Calculated properties

According to HSE06 on r2SCAN geometries, an O atom (bonded to 2 In and 1 Ga; 2.61 Å from the defect) at an O vacancy with one H 2.4 Å away (charge -1; as H on metal; the missing O was bonded to 1 In and 2 Ga; the metals nearest to the vacant site are Ga at 1.3 Å, In at 1.9 Å, Ga at 2.2 Å, Ga at 3.6 Å and In at 3.6 Å) in amorphous In-Ga oxide (In:Ga = 1:1) (remark: such values missed their lab check; a learned potential made the glass; metals trap two of the electrons, and in HSE06 such forms are almost never as stable as charge +1) has a ¹⁷O quadrupole coupling constant (C_Q) of 3.85 MHz.
According to LAK on r2SCAN geometries, an O atom (bonded to 4 In; 3.87 Å from the defect) at an O vacancy (charge 0; the missing O was bonded to 2 In and 1 Ga; nearest metals In at 1.6 Å, Ga at 1.7 Å, In at 2.6 Å, In at 3.3 Å and In at 3.6 Å) in non-crystalline In-Ga oxide of metal composition In:Ga = 2:1 (remark: such values missed their lab check; a learned potential made the glass) has a ¹⁷O quadrupole coupling constant (C_Q) of -1.87 MHz.
At the LAK on r2SCAN geometries level, an O atom (bonded to 3 In; 2.98 Å from the defect) at an O vacancy holding one H (charge +1; as H on metal; the missing O was bonded to 2 In and 2 Zn; nearest metals Zn at 1.9 Å, In at 2.3 Å, Zn at 2.6 Å, In at 2.7 Å and Zn at 3.1 Å) in amorphous In-Zn oxide (In:Zn = 1:2) (remark: such values missed their lab check; a learned potential made the glass) shows a ¹⁷O quadrupole coupling constant (C_Q) of 4.21 MHz.
According to LAK on r2SCAN geometries, an O atom (bonded to 3 Ga; 2.84 Å from the defect) at an O vacancy (charge 0; the missing O was bonded to 3 Ga; nearest metals Ga at 1.4 Å, Ga at 1.7 Å, Ga at 2.3 Å, Ga at 3.0 Å and Ga at 3.6 Å) in amorphous Ga2O3 (remark: such values missed their lab check; a learned potential made the glass) has a ¹⁷O quadrupole coupling constant (C_Q) of 4.61 MHz.